Simulation summary

| Crystal | Case | Functional | Remark | log10 of the rate constant of the forward reaction in s⁻¹ at 200 °C | log10 of the rate constant of the forward reaction in s⁻¹ at 300 °C | log10 of the rate constant of the forward reaction in s⁻¹ at 400 °C | log10 of the backward rate constant in site⁻¹ s⁻¹ at 300 °C and unit coverages |
|---|---|---|---|---|---|---|---|
| TiHCl3* → TiCl3* + H* on the Al-terminated Al3Ti(110) surface | - | harmonic transition-state theory on optB88-vdW//rev-vdW-DF2 | the same calculation in rev-vdW-DF2 missed its lab check on barriers | 6.1 | 7.4 | 8.4 | 10.4 |
| reaction Ru(dmbd)(CO)* → Ru(CO)* + dmbd* on Ru(10-15) | dmbd: 2,3-dimethylbutadiene | harmonic transition-state theory on optB88-vdW//rev-vdW-DF2 | the same calculation in rev-vdW-DF2 missed its lab check on barriers; the saddle has no imaginary mode on a rigid slab; the barrier may be too low, as DFT didn't follow the whole path | 9.0 | 9.8 | 10.3 | 6.5 |
| the reaction NCH2CHN* → CH2CHN* + N* on Al/Ni-terminated NiAl(110) | - | harmonic transition-state theory on rev-vdW-DF2 | this method missed its lab check on barriers | -0.8 | 1.8 | 3.6 | 2.4 |
| reaction MoCp(CO)(NO)* → MoCp(NO)* + CO* on Mo(321) | - | harmonic transition-state theory on rev-vdW-DF2 | this method missed its lab check on barriers; the barrier may be far too high, as the path may not begin at the reactant's lowest pose; only an estimate, as no saddle converged | 7.0 | 7.9 | 8.6 | 7.1 |